Relaxed structures from a DFT study of BN (P63mc); wurtzite structure, in tension along [2-1-10]

They can include metastable forms, forms that only their symmetry keeps from distorting, and reference structures, such as a clean host or a free molecule. Many lattices were held, and may come from another functional.

The crystal (BN), relaxed in r2SCAN with its tensile strain held at 1% and its other strains free:
{"group": "Cmc2_1", "cell": {"a": 2.569, "b": 4.401, "c": 4.207}, "sites": [["B", "4a", 0, 0.3335, 0.4988], ["N", "4a", 0, 0.3329, 0.1242]]}

The crystal (BN), relaxed in r2SCAN with its tensile strain held at 2.5% and its other strains free:
{"group": "Cmc2_1", "cell": {"a": 2.608, "b": 4.392, "c": 4.204}, "sites": [["B", "4a", 0, 0.3337, 0.4988], ["N", "4a", 0, 0.3322, 0.1242]]}

The crystal (BN), relaxed in r2SCAN with its tensile strain held at 5% and its other strains free:
{"group": "Cmc2_1", "cell": {"a": 2.671, "b": 4.378, "c": 4.199}, "sites": [["B", "4a", 0, 0.3345, 0.0013], ["N", "4a", 0, 0.3312, 0.3757]]}

The crystal (BN), relaxed in r2SCAN with its tensile strain held at 7.5% and its other strains free:
{"group": "Cmc2_1", "cell": {"a": 2.735, "b": 4.364, "c": 4.193}, "sites": [["B", "4a", 0, 0.3355, 0.4984], ["N", "4a", 0, 0.3303, 0.1246]]}

The crystal (BN), relaxed in r2SCAN with its tensile strain held at 10% and its other strains free:
{"group": "Cmc2_1", "cell": {"a": 2.798, "b": 4.351, "c": 4.187}, "sites": [["B", "4a", 0, 0.3367, 0.4979], ["N", "4a", 0, 0.3295, 0.1251]]}

The crystal (BN), relaxed in r2SCAN with its tensile strain held at 12.5% and its other strains free:
{"group": "Cmc2_1", "cell": {"a": 2.862, "b": 4.339, "c": 4.183}, "sites": [["B", "4a", 0, 0.3381, 0.0026], ["N", "4a", 0, 0.3288, 0.3744]]}

The crystal (BN), relaxed in r2SCAN with its tensile strain held at 15% and its other strains free:
{"group": "Cmc2_1", "cell": {"a": 2.926, "b": 4.327, "c": 4.178}, "sites": [["B", "4a", 0, 0.3396, 0.4968], ["N", "4a", 0, 0.3282, 0.1262]]}

The crystal (BN), relaxed in r2SCAN with its tensile strain held at 17.5% and its other strains free:
{"group": "Cmc2_1", "cell": {"a": 2.989, "b": 4.315, "c": 4.174}, "sites": [["B", "4a", 0, 0.3413, 0.4961], ["N", "4a", 0, 0.3277, 0.1269]]}

The crystal (BN), relaxed in r2SCAN with its tensile strain held at 20% and its other strains free:
{"group": "Cmc2_1", "cell": {"a": 3.053, "b": 4.304, "c": 4.171}, "sites": [["B", "4a", 0, 0.3433, 0.4952], ["N", "4a", 0, 0.3273, 0.1278]]}

The crystal (BN), relaxed in r2SCAN with its tensile strain held at 25% and its other strains free:
{"group": "Cmc2_1", "cell": {"a": 3.18, "b": 4.287, "c": 4.168}, "sites": [["B", "4a", 0, 0.3482, 0.007], ["N", "4a", 0, 0.327, 0.37]]}

The crystal (BN), relaxed in r2SCAN with its tensile strain held at 27.5% and its other strains free:
{"group": "Cmc2_1", "cell": {"a": 3.244, "b": 4.279, "c": 4.168}, "sites": [["B", "4a", 0, 0.3511, 0.4916], ["N", "4a", 0, 0.3271, 0.1314]]}

The crystal (BN), relaxed in r2SCAN with its tensile strain held at 22.5% and its other strains free:
{"group": "Cmc2_1", "cell": {"a": 3.116, "b": 4.297, "c": 4.17}, "sites": [["B", "4a", 0, 0.3458, 0.4941], ["N", "4a", 0, 0.3273, 0.1289]]}

The crystal (BN), relaxed in PBEsol with its tensile strain held at 1% and its other strains free:
{"group": "Cmc2_1", "cell": {"a": 2.567, "b": 4.395, "c": 4.202}, "sites": [["B", "4a", 0, 0.3334, 0.4988], ["N", "4a", 0, 0.3328, 0.1242]]}

The crystal (BN), relaxed in PBEsol with its tensile strain held at 2.5% and its other strains free:
{"group": "Cmc2_1", "cell": {"a": 2.605, "b": 4.387, "c": 4.199}, "sites": [["B", "4a", 0, 0.3335, 0.0011], ["N", "4a", 0, 0.3321, 0.3759]]}

The crystal (BN), relaxed in PBEsol with its tensile strain held at 5% and its other strains free:
{"group": "Cmc2_1", "cell": {"a": 2.669, "b": 4.37, "c": 4.194}, "sites": [["B", "4a", 0, 0.334, 0.0011], ["N", "4a", 0, 0.3307, 0.3759]]}

The crystal (BN), relaxed in PBEsol with its tensile strain held at 7.5% and its other strains free:
{"group": "Cmc2_1", "cell": {"a": 2.732, "b": 4.357, "c": 4.188}, "sites": [["B", "4a", 0, 0.3346, 0.4988], ["N", "4a", 0, 0.3298, 0.1242]]}

The crystal (BN), relaxed in PBEsol with its tensile strain held at 10% and its other strains free:
{"group": "Cmc2_1", "cell": {"a": 2.796, "b": 4.34, "c": 4.182}, "sites": [["B", "4a", 0, 0.3356, 0.4985], ["N", "4a", 0, 0.3286, 0.1245]]}

The crystal (BN), relaxed in PBEsol with its tensile strain held at 12.5% and its other strains free:
{"group": "Cmc2_1", "cell": {"a": 2.859, "b": 4.33, "c": 4.177}, "sites": [["B", "4a", 0, 0.3366, 0.4982], ["N", "4a", 0, 0.3279, 0.1248]]}

The crystal (BN), relaxed in PBEsol with its tensile strain held at 15% and its other strains free:
{"group": "Cmc2_1", "cell": {"a": 2.923, "b": 4.312, "c": 4.173}, "sites": [["B", "4a", 0, 0.3378, 0.4977], ["N", "4a", 0, 0.3268, 0.1253]]}

The crystal (BN), relaxed in PBEsol with its tensile strain held at 17.5% and its other strains free:
{"group": "Cmc2_1", "cell": {"a": 2.986, "b": 4.302, "c": 4.167}, "sites": [["B", "4a", 0, 0.3392, 0.4972], ["N", "4a", 0, 0.3262, 0.1258]]}

The crystal (BN), relaxed in PBEsol with its tensile strain held at 20% and its other strains free:
{"group": "Cmc2_1", "cell": {"a": 3.05, "b": 4.286, "c": 4.164}, "sites": [["B", "4a", 0, 0.3408, 0.4965], ["N", "4a", 0, 0.3254, 0.1265]]}

The crystal (BN), relaxed in PBEsol with its tensile strain held at 27.5% and its other strains free:
{"group": "Cmc2_1", "cell": {"a": 3.24, "b": 4.251, "c": 4.158}, "sites": [["B", "4a", 0, 0.3471, 0.4936], ["N", "4a", 0, 0.3242, 0.1294]]}

The crystal (BN), relaxed in PBEsol with its tensile strain held at 30% and its other strains free:
{"group": "Cmc2_1", "cell": {"a": 3.304, "b": 4.241, "c": 4.158}, "sites": [["B", "4a", 0, 0.3498, 0.4924], ["N", "4a", 0, 0.324, 0.1306]]}

The crystal (BN), relaxed in PBEsol with its tensile strain held at 25% and its other strains free:
{"group": "Cmc2_1", "cell": {"a": 3.177, "b": 4.264, "c": 4.159}, "sites": [["B", "4a", 0, 0.3449, 0.0054], ["N", "4a", 0, 0.3247, 0.3716]]}

The crystal (BN), relaxed in PBEsol with its tensile strain held at 22.5% and its other strains free:
{"group": "Cmc2_1", "cell": {"a": 3.113, "b": 4.275, "c": 4.161}, "sites": [["B", "4a", 0, 0.3427, 0.0043], ["N", "4a", 0, 0.325, 0.3727]]}

The crystal (BN), relaxed in RPBE with its tensile strain held at 1% and its other strains free:
{"group": "Cmc2_1", "cell": {"a": 2.593, "b": 4.441, "c": 4.243}, "sites": [["B", "4a", 0, 0.3335, 0.4989], ["N", "4a", 0, 0.3329, 0.1241]]}

The crystal (BN), relaxed in RPBE with its tensile strain held at 2.5% and its other strains free:
{"group": "Cmc2_1", "cell": {"a": 2.632, "b": 4.433, "c": 4.24}, "sites": [["B", "4a", 0, 0.3337, 0.4989], ["N", "4a", 0, 0.3322, 0.1241]]}

The crystal (BN), relaxed in RPBE with its tensile strain held at 5% and its other strains free:
{"group": "Cmc2_1", "cell": {"a": 2.696, "b": 4.419, "c": 4.236}, "sites": [["B", "4a", 0, 0.3344, 0.4988], ["N", "4a", 0, 0.331, 0.1242]]}

The crystal (BN), relaxed in RPBE with its tensile strain held at 7.5% and its other strains free:
{"group": "Cmc2_1", "cell": {"a": 2.76, "b": 4.406, "c": 4.229}, "sites": [["B", "4a", 0, 0.3353, 0.4986], ["N", "4a", 0, 0.3302, 0.1244]]}

The crystal (BN), relaxed in RPBE with its tensile strain held at 10% and its other strains free:
{"group": "Cmc2_1", "cell": {"a": 2.824, "b": 4.392, "c": 4.224}, "sites": [["B", "4a", 0, 0.3365, 0.4981], ["N", "4a", 0, 0.3294, 0.1249]]}

The crystal (BN), relaxed in RPBE with its tensile strain held at 12.5% and its other strains free:
{"group": "Cmc2_1", "cell": {"a": 2.889, "b": 4.381, "c": 4.219}, "sites": [["B", "4a", 0, 0.3378, 0.4977], ["N", "4a", 0, 0.3288, 0.1253]]}

The crystal (BN), relaxed in RPBE with its tensile strain held at 15% and its other strains free:
{"group": "Cmc2_1", "cell": {"a": 2.953, "b": 4.369, "c": 4.216}, "sites": [["B", "4a", 0, 0.3393, 0.4971], ["N", "4a", 0, 0.3281, 0.1259]]}

The crystal (BN), relaxed in RPBE with its tensile strain held at 17.5% and its other strains free:
{"group": "Cmc2_1", "cell": {"a": 3.017, "b": 4.359, "c": 4.212}, "sites": [["B", "4a", 0, 0.341, 0.4964], ["N", "4a", 0, 0.3277, 0.1266]]}

The crystal (BN), relaxed in RPBE with its tensile strain held at 20% and its other strains free:
{"group": "Cmc2_1", "cell": {"a": 3.081, "b": 4.348, "c": 4.209}, "sites": [["B", "4a", 0, 0.343, 0.4955], ["N", "4a", 0, 0.3273, 0.1275]]}

The crystal (BN), relaxed in RPBE with its tensile strain held at 25% and its other strains free:
{"group": "Cmc2_1", "cell": {"a": 3.21, "b": 4.333, "c": 4.207}, "sites": [["B", "4a", 0, 0.3478, 0.0067], ["N", "4a", 0, 0.3273, 0.3703]]}

The crystal (BN), relaxed in RPBE with its tensile strain held at 27.5% and its other strains free:
{"group": "Cmc2_1", "cell": {"a": 3.274, "b": 4.327, "c": 4.208}, "sites": [["B", "4a", 0, 0.3508, 0.0081], ["N", "4a", 0, 0.3275, 0.3689]]}

The crystal (BN), relaxed in RPBE with its tensile strain held at 22.5% and its other strains free:
{"group": "Cmc2_1", "cell": {"a": 3.145, "b": 4.341, "c": 4.208}, "sites": [["B", "4a", 0, 0.3454, 0.0056], ["N", "4a", 0, 0.3274, 0.3714]]}
